Q: What does DD-PBE0 on HSE06 geometries give for Al on B's site next to a vacancy of N in h-BN [P63/mmc] (at the measured lattice, charge 0, spin 1/2, about C2 symmetry, nucleus: N with 3 B at 1.45 Å, 3.13 Å from the atom with the most spin, mean of 2 alike)?
A: The ¹⁴N Fermi contact hyperfine constant is 1.78 MHz, the ¹⁴N anisotropic hyperfine constant b (A∥ = a + 2b) is 0.53 MHz, the ¹⁴N nuclear quadrupole coupling constant is -0.09 MHz and the Voronoi spin population of the atom is 0.010 electrons.

Q: What does DD-PBE0 on HSE06 geometries give for Li_Al–Sc_Al in wurtzite AlN [P6₃mc, #186] (charge +1, spin 3/2, about Cs symmetry, nucleus: N with 3 Al at 1.89 to 1.92 Å and 1 Li at 2.07 Å, 3.53 Å from the atom with the most spin, mean of 2 alike)?
A: The ¹⁴N Fermi contact hyperfine constant is 6.17 MHz, the ¹⁴N anisotropic hyperfine constant b (A∥ = a + 2b) is 11.2 MHz, the ¹⁴N nuclear quadrupole coupling constant is 5.33 MHz and the Voronoi spin population of the atom is 0.715 electrons.